compound	symmetry	system	method	remark	surface energy [J/m²]
(100)-oriented tetragonal ordered Hf0.5Zr0.5O2 surface	I-4m2, No. 119	4.0 Å thin film	MACE-MPA-0 (machine-learned potential)	-	0.8
rock-salt AgCl	Fm-3m	(110) surface, 3.8 Å film	PET-OMAD-S (machine-learned potential)	-	0.3
sinoite (Si2N2O)	-	(110) surface plane, 4.7 Å thin film	PET-OMAD-S (machine-learned potential)	-	1.9
(100)-oriented MoSi2-type Zr2Pd surface	I4/mmm, No. 139	5.0 Å thin film	r²SCAN	doubtful: it includes the strain energy of another functional's geometry	2.0